DFT results

PET-OMat-S (machine-learned potential) run on D03-ordered triiron aluminide, +1% isotropic strain within the (111) plane finished: atomic volume = 12 Å^3/atom
HSE06+D3(BJ) run on trigonal TeSe2 [P-3m1] (remark: doubtful: the gap is so narrow that the bands may be crossed or inverted) finished: computed band gap = 0.1 eV
DFT (PBEsol) run on monoclinic Ba5SnS6 [C2/m], (100) plane strained biaxially by +3%, remaining dimensions unchanged (remark: doubtful: two programs disagree under PBEsol) finished: E_strained − E_unstrained = 16.80 meV atom⁻¹
hybrid DFT (HSE06) run on rhombohedral CoPd5 [R32], -3% isotropic strain within the (0001) plane finished: DOS within ~0.2 eV of EF = 0.461 states/eV per atom, spin polarization near the Fermi level = -53.99 %, largest atomic spin magnetic moment = 2.529 Bohr magnetons